Calculated properties

We ran GGA-PBEsol on a freestanding sheet of Ga4TeSeS2 (uniaxial ε = +0.75% along the shortest lattice translation) and found that its lattice parameter a is 3.782 Å, its lattice parameter b is 6.446 Å, its mean NN distance is 2.409 Å, its vertical height h between the lowest and highest atoms is 5.027 Å, its shortest bond length from Te to its first coordination sphere is 2.615 Å and its distance from Te to its farthest first-shell neighbor is 2.629 Å.